Within r2SCAN+rVV10, wz-ZnO with Sc and compensating vacancies on 4.17% and 2.08% of the cation lattice sites, respectively (stress-free, one quasi-random Zn45Sc2O48 cell) (remark: not checked against measurements) is found to have a longitudinal acoustic velocity along c (open circuit) of 6.14 km s⁻¹. Be-doped wurtzite ZnO with Be on 8.33% of cation sites ((0001) film at -3% biaxial strain, one quasi-random Zn44Be4O48 cell) was studied in LDA (remark: not checked against measurements), where its longitudinal acoustic velocity along c (open circuit) equals 7.33 km s⁻¹. Within r2SCAN, Lu-doped wurtzite Al0.75Sc0.25N with Lu on 12.5% of cation sites (stress-free, one quasi-random Al30Sc12Lu6N48 cell) is found to have a longitudinal acoustic velocity along c (open circuit) of 7.56 km s⁻¹. Within PBEsol, wurtzite GaN with Y on 16.7% of the cation sites ((0001) film at -1% biaxial strain, one quasi-random Ga40Y8N48 cell) (remark: not checked against measurements) is found to have a longitudinal acoustic velocity along c (open circuit) of 7.05 km s⁻¹. wz-AlN with Ge and compensating vacancies on 18.8% and 6.25% of the cation lattice sites, respectively (stress-free, one quasi-random Al36Ge9N48 cell) was studied in HSE06, where its longitudinal acoustic velocity along c (open circuit) equals 9.78 km s⁻¹. Within PBEsol, Y-doped wurtzite AlN with Y on 33.3% of cation sites ((0001) film at +2% biaxial strain, one quasi-random Al32Y16N48 cell) (remark: not checked against measurements) is found to have a longitudinal acoustic velocity along c (open circuit) of 7.66 km s⁻¹. Within HSE06, Gd-doped wurtzite GaN with Gd on 50% of cation sites (stress-free, one quasi-random Ga24Gd24N48 cell) (remark: not checked against measurements) is found to have a longitudinal acoustic velocity along c (open circuit) of 5.30 km s⁻¹. Y-doped wurtzite AlN with Y on 4.17% of cation sites (stress-free, one quasi-random Al46Y2N48 cell) was studied in r2SCAN, where its longitudinal acoustic velocity along c (open circuit) equals 10.63 km s⁻¹. Within r2SCAN, Na-Y co-doped wurtzite ZnO with 4.17% Na and 4.17% Y on the cation sites (stress-free, one quasi-random Zn44Na2Y2O48 cell) (remark: not checked against measurements) is found to have a longitudinal acoustic velocity along c (open circuit) of 6.16 km s⁻¹. wz-Zn0.67Mg0.33O with La and compensating vacancies on 8.33% and 4.17% of the cation lattice sites, respectively (stress-free, one quasi-random Zn26Mg16La4O48 cell) was studied in PBEsol (remark: not checked against measurements), where its longitudinal acoustic velocity along c (open circuit) equals 5.79 km s⁻¹. w-ZnS (stress-free) was studied in PBEsol (remark: not checked against measurements), where its longitudinal acoustic velocity along c (open circuit) equals 5.98 km s⁻¹. Within r2SCAN+rVV10, In-doped wurtzite GaN with In on 33.3% of cation sites (stress-free, one quasi-random Ga32In16N48 cell) (remark: not checked against measurements) is found to have a longitudinal acoustic velocity along c (open circuit) of 7.19 km s⁻¹. Sc-doped wurtzite GaN with Sc on 25% of cation sites ((0001) film at +2% biaxial strain, one quasi-random Ga36Sc12N48 cell) was studied in r2SCAN+rVV10 (remark: not checked against measurements), where its longitudinal acoustic velocity along c (open circuit) equals 7.09 km s⁻¹. Zn-doped wurtzite BeO with Zn on 16.7% of cation sites (stress-free, one quasi-random Be40Zn8O48 cell) was studied in PBEsol (remark: not checked against measurements), where its longitudinal acoustic velocity along c (open circuit) equals 10.28 km s⁻¹. Y-doped wurtzite Al0.75Sc0.25N with Y on 4.17% of cation sites (stress-free, one quasi-random Al34Sc12Y2N48 cell) was studied in r2SCAN+rVV10, where its longitudinal acoustic velocity along c (open circuit) equals 9.07 km s⁻¹. Within r2SCAN, w-AlN:Y with Y at 16.7% of cation sites, located in every other (0001) cation plane (stress-free, Al40Y8N48 cell) is found to have a longitudinal acoustic velocity along c (open circuit) of 9.41 km s⁻¹. Within LDA, Lu-doped wurtzite GaN with Lu on 16.7% of cation sites ((0001) film at 0% biaxial strain, one quasi-random Ga40Lu8N48 cell) (remark: not checked against measurements) is found to have a longitudinal acoustic velocity along c (open circuit) of 6.63 km s⁻¹. Lu-doped wurtzite Al0.83Sc0.17N with Lu on 8.33% of cation sites (stress-free, one quasi-random Al36Sc8Lu4N48 cell) was studied in r2SCAN, where its longitudinal acoustic velocity along c (open circuit) equals 8.47 km s⁻¹. Within r2SCAN, Mg-Ti co-doped wurtzite Al0.67Sc0.33N with 2.08% Mg and 2.08% Ti on the cation sites (stress-free, one quasi-random Al30Sc16TiMgN48 cell) is found to have a longitudinal acoustic velocity along c (open circuit) of 8.69 km s⁻¹. Mg-W co-doped wurtzite GaN with 37.5% Mg and 12.5% W on the cation sites (stress-free, one quasi-random Ga24Mg18W6N48 cell) was studied in r2SCAN (remark: not checked against measurements; the gap is narrow, which makes responses unsure), where its longitudinal acoustic velocity along c (open circuit) equals 5.98 km s⁻¹. Ca-Ti co-doped wurtzite AlN with 16.7% Ca and 16.7% Ti on the cation sites ((0001) film at 0% biaxial strain, one quasi-random Al32Ca8Ti8N48 cell) was studied in LDA (remark: not checked against measurements), where its longitudinal acoustic velocity along c (open circuit) equals 8.68 km s⁻¹. Within PBEsol, Na-Ga co-doped wurtzite ZnO with 4.17% Na and 4.17% Ga on the cation sites (stress-free, one quasi-random Zn44Na2Ga2O48 cell) (remark: not checked against measurements) is found to have a longitudinal acoustic velocity along c (open circuit) of 6.28 km s⁻¹. Within LDA, wurtzite Al0.67Sc0.33N with B on 16.7% of the cation sites ((0001) film at -2% biaxial strain, one quasi-random Al24Sc16B8N48 cell) (remark: not checked against measurements) is found to have a longitudinal acoustic velocity along c (open circuit) of 8.64 km s⁻¹. Within PBEsol, Zn-Ti co-doped wurtzite GaN with 16.7% Zn and 16.7% Ti on the cation sites ((0001) film at +2% biaxial strain, one quasi-random Ga32Zn8Ti8N48 cell) (remark: not checked against measurements) is found to have a longitudinal acoustic velocity along c (open circuit) of 7.07 km s⁻¹. Mg-doped wurtzite ZnO with Mg on 66.7% of cation sites ((0001) film at 0% biaxial strain, one quasi-random Mg32Zn16O48 cell) was studied in r2SCAN+rVV10 (remark: not checked against measurements), where its longitudinal acoustic velocity along c (open circuit) equals 7.35 km s⁻¹. wurtzite AlN with Ca on 16.7% of the cation sites and Ti on 16.7% of the cation sites (stress-free, one quasi-random Al32Ca8Ti8N48 cell) was studied in r2SCAN, where its longitudinal acoustic velocity along c (open circuit) equals 8.84 km s⁻¹. wurtzite AlN carrying Mg on the cation sublattice at 2.08% site occupancy and O on the anion sublattice at 2.08% site occupancy (stress-free, one quasi-random Al47MgN47O cell) was studied in r2SCAN, where its longitudinal acoustic velocity along c (open circuit) equals 11.10 km s⁻¹. Within r2SCAN+rVV10, Lu-doped wurtzite GaN with Lu on 33.3% of cation sites ((0001) film at +3% biaxial strain, one quasi-random Ga32Lu16N48 cell) (remark: not checked against measurements) is found to have a longitudinal acoustic velocity along c (open circuit) of 5.63 km s⁻¹. wurtzite Al0.75Sc0.25N with compensating vacancies on 2.08% of the cation sites and compensating vacancies on 2.08% of the N sites (stress-free, one quasi-random Al35Sc12N47 cell) was studied in LDA, where its longitudinal acoustic velocity along c (open circuit) equals 8.60 km s⁻¹. Ca-Si co-doped wurtzite AlN with 8.33% Ca and 8.33% Si on the cation sites ((0001) film at +3% biaxial strain, one quasi-random Al40Ca4Si4N48 cell) was studied in r2SCAN (remark: not checked against measurements), where its longitudinal acoustic velocity along c (open circuit) equals 9.92 km s⁻¹. Within PBEsol, Sc-doped wurtzite GaN with Sc on 41.7% of cation sites (stress-free, one quasi-random Ga28Sc20N48 cell) (remark: not checked against measurements) is found to have a longitudinal acoustic velocity along c (open circuit) of 6.71 km s⁻¹. Mg-Zr co-doped wurtzite AlN with 8.33% Mg and 8.33% Zr on the cation sites (stress-free, one quasi-random Al40Mg4Zr4N48 cell) was studied in r2SCAN+rVV10, where its longitudinal acoustic velocity along c (open circuit) equals 9.86 km s⁻¹.